First-principles data

When Al$_{8}$Pd$_{3}$Sr$_{3}$ [Immm, no. 71] is calculated with r2SCAN meta-GGA, the maximum ρλ over the transport axes is 32.6 ×10⁻¹⁶ Ω m². When PtRh$_{3}$Sr$_{2}$ [R-3m, no. 166] is calculated with r2SCAN meta-GGA, the maximum ρλ over the transport axes is 13.4 ×10⁻¹⁶ Ω m² and the current spin polarisation P is 7 %. We ran r2SCAN meta-GGA on BaCu2Zn9 [I41/amd] and found that its maximum ρλ over the transport axes is 30.3 ×10⁻¹⁶ Ω m². When Mn$_{5}$Y$_{2}$B$_{4}$ [Fmmm, no. 69] is calculated with r2SCAN meta-GGA, the maximum ρλ over the transport axes is 31.7 ×10⁻¹⁶ Ω m² and the current spin polarisation P is 15 %. When InAg$_{3}$La$_{2}$ [Fmmm, no. 69] is calculated with r2SCAN meta-GGA, the maximum ρλ over the transport axes is 18.7 ×10⁻¹⁶ Ω m². We ran r2SCAN meta-GGA on Y2Au3Zn6 [P-62m] and found that its maximum ρλ over the transport axes is 19.6 ×10⁻¹⁶ Ω m². When Cs2Pa2USe6 [C2/m] is calculated with r2SCAN+rVV10, the maximum ρλ over the transport axes is 586 ×10⁻¹⁶ Ω m² and the current spin polarisation P is 100 %. We ran r2SCAN meta-GGA on Mg2ZrIn4 [I4/mmm] and found that its maximum ρλ over the transport axes is 19.3 ×10⁻¹⁶ Ω m². We ran r2SCAN meta-GGA on Hf6VAs2 [P-62m] and found that its maximum ρλ over the transport axes is 24.6 ×10⁻¹⁶ Ω m². We ran r2SCAN meta-GGA on MgCu$_{2}$O$_{4}$ [Imma, no. 74] and found that its maximum ρλ over the transport axes is 133 ×10⁻¹⁶ Ω m². We ran r2SCAN meta-GGA on ε-W$_{2}$C and found that its maximum ρλ over the transport axes is 10.0 ×10⁻¹⁶ Ω m². When Li2Au4AlSn [R-3m] is calculated with r2SCAN meta-GGA, the maximum ρλ over the transport axes is 11.9 ×10⁻¹⁶ Ω m². When IrLa$_{3}$NSe [P2$_{1}$/m, no. 11] is calculated with r2SCAN+rVV10, the maximum ρλ over the transport axes is 53.3 ×10⁻¹⁶ Ω m². We ran r2SCAN meta-GGA on Cu$_{2}$NiLa$_{3}$ [Pnma, no. 62] and found that its maximum ρλ over the transport axes is 32.6 ×10⁻¹⁶ Ω m². We ran r2SCAN meta-GGA on Pd$_{2}$Rh$_{4}$Sc$_{2}$B [I4/mmm, no. 139] and found that its maximum ρλ over the transport axes is 13.4 ×10⁻¹⁶ Ω m² and its current spin polarisation P is -22 %. We ran r2SCAN meta-GGA on Al$_{2}$ZnSc$_{2}$ [P4/mbm, no. 127] and found that its maximum ρλ over the transport axes is 27.8 ×10⁻¹⁶ Ω m². When Ir$_{3}$ZrB$_{4}$ [P6$_{3}$/m, no. 176] is calculated with r2SCAN meta-GGA, the maximum ρλ over the transport axes is 28.3 ×10⁻¹⁶ Ω m². We ran r2SCAN meta-GGA on In$_{3}$CrTi$_{4}$ [P4/mmm, no. 123] and found that its maximum ρλ over the transport axes is 49.2 ×10⁻¹⁶ Ω m² and its current spin polarisation P is 13 %. We ran r2SCAN meta-GGA on Ag$_{3}$PtLa$_{2}$ [Pmm2, no. 25] and found that its maximum ρλ over the transport axes is 18.9 ×10⁻¹⁶ Ω m². We ran r2SCAN meta-GGA on TiSc [Pbcm, no. 57] and found that its maximum ρλ over the transport axes is 247 ×10⁻¹⁶ Ω m². When ScZn2 [P63/mmc] is calculated with r2SCAN meta-GGA, the maximum ρλ over the transport axes is 17.9 ×10⁻¹⁶ Ω m². When InIr$_{3}$Mg$_{2}$ [Cmmm, no. 65] is calculated with r2SCAN meta-GGA, the maximum ρλ over the transport axes is 10.6 ×10⁻¹⁶ Ω m². We ran r2SCAN meta-GGA on InZnHf [P-6m2, no. 187] and found that its maximum ρλ over the transport axes is 37.1 ×10⁻¹⁶ Ω m². When Ga$_{3}$Nd$_{5}$ [I4/mcm, no. 140] is calculated with r2SCAN meta-GGA, the maximum ρλ over the transport axes is 56.0 ×10⁻¹⁶ Ω m² and the current spin polarisation P is -7 %.